Calculated properties

Formula & Space group & System & Functional & Remark & Result \\
\hline
O_B next to an adsorbed H atom in freestanding single-layer h-BN & - & - & r²SCAN+rVV10 & the same atoms are lower as another defect; such values missed their lab check & (+1/0) CTL above the VBM -0.52 eV; vacuum-aligned ε(+1/0) -6.56 eV; (0/−1) CTL above the VBM 3.47 eV; vacuum-aligned ε(0/-1) -2.57 eV \\
β-silicon nitride & - & vanadium on the Si site, N↑ − N↓ equivalent to 1 μB at q = 0 and 2 μB at q = -1 & DD-r²SCAN & - & (0/−1) CTL above the VBM 2.97 eV; (0/−1) CTL below the CBM 3.99 eV \\
4H-silicon carbide & No. 186 & Au on the Si site, hexagonal Si site, spin moment 2 μB in charge state -1 and 1 μB in charge state -2 & HSE06 & - & (−1/−2) CTL above the VBM 2.13 eV; (−1/−2) CTL below the CBM 1.01 eV \\
vacancy on the W sublattice paired with a neighbouring H adatom in free-standing monolayer 2H-WS2 & - & - & rev-vdW-DF2 & such values missed their lab check & (+1/0) CTL above the VBM 0.14 eV; (+1/0) CTL below the CBM 1.73 eV; vacuum-aligned ε(+1/0) -5.79 eV; (0/−1) CTL above the VBM 1.11 eV; (0/−1) CTL below the CBM 0.76 eV; vacuum-aligned ε(0/-1) -4.82 eV \\
disilicon dinitride oxide & No. 36 & Al at an interstitial site & G0W0@r²SCAN + r²SCAN relaxation energies & a lower state may be missing; an unsure finite-size correction; the host's gap may be too narrow; not converged with the cell's size; not checked against measurements & (+3/+2) CTL above the VBM 2.69 eV; (+2/+1) CTL above the VBM 3.00 eV \\
Fe_Se point defect in suspended monolayer 2H-WSe2 & - & - & HSE06 & such values missed their lab check & (+1/0) CTL above the VBM 0.68 eV; (+1/0) CTL below the CBM 1.40 eV; vacuum-aligned ε(+1/0) -4.80 eV; (0/−1) CTL above the VBM 1.66 eV; (0/−1) CTL below the CBM 0.41 eV; vacuum-aligned ε(0/-1) -3.81 eV \\
baddeleyite-type hafnium oxide & - & Cr on the Hf site, N↑ − N↓ equivalent to 3 μB at q = -1 and 4 μB at q = -2 & r2SCAN & this method missed its lab check & (−1/−2) CTL above the VBM 4.09 eV; (−1/−2) CTL below the CBM 0.49 eV \\
α-gallium nitride & - & defect pair of a missing Ga atom and H at an interstitial site, ground-state configuration in each charge state & r2SCAN & not checked against measurements & (−1/−2) CTL above the VBM 1.31 eV; pressure dependence of the (-1/-2) level above E_V, d(E_T − E_V)/dP 2 meV/GPa; pressure dependence of the (-1/-2) level depth below E_C, d(E_C − E_T)/dP 34 meV/GPa \\